Computed values

## RbSrSb (P4/nmm), (100) surface, 5.6 Å film
DFT (r2SCAN) results
ionization potential (IP): 2.39 eV

## Zn₃Se₂Te(10-10) surface (P6₃mc), 10.6 Å slab
DFT (r2SCAN) results
ionization potential (IP): 5.39 eV

## alpha-Ga2O3 (R-3c), (11-20) surface, 5.0 Å film
DFT-LDA results
ionization potential (IP): 7.27 eV

## CsTlZn₂Sb₂(11-20) surface (P-3m1), 11.3 Å slab
hybrid DFT (HSE06) results
ionization potential (IP): 3.83 eV

## BeCd₂O₃(110) surface (Cmc2₁), 10.0 Å slab
SG4 results
ionization potential (IP): 5.24 eV

## Tl2HSBr, (100) film, about 12 Å thick (on the ordered crystal's own axes), with Cs for the outermost Tl
DFT (r2SCAN) results
ionization potential (IP): 4.32 eV

## AuAsTe(001) surface (C2/m), 6.6 Å slab
DFT (PBEsol) results
ionization potential (IP): 4.78 eV

## GaAl2BP4 (P3m1), (11-20) surface, 9.2 Å film
DFT (PBEsol) results
ionization potential (IP): 5.16 eV

## KRhSe2 (P-3m1), (10-10) surface, 16.5 Å film
hybrid DFT (HSE06) results
ionization potential (IP): 3.76 eV

## Tl₂HgSiSe₄(100) surface (I-42m), 11.9 Å slab
SG4 results
ionization potential (IP): 5.24 eV

## Cu₂CrS₄ (I-42m), two-dimensional (2D) nanosheet, 3L
rVV10 results
ionization potential (IP): 5.55 eV

## elemental silicon (Si) (P2₁/m), (001) surface, 15.7 Å layer with hydrogen surface passivation
TASK results
ionization potential (IP): 4.29 eV